Simulation summary

Mg2SbAsO6 (Cmcm) by DFT (PBEsol) -> average ε∞ 3.591, mean long-wavelength refractive index 1.895
ordered Hg0.75Zn0.25Se (I-42m, #121) by GAM (remark: without LO-TO splitting) -> ω_max(Γ) 162 1/cm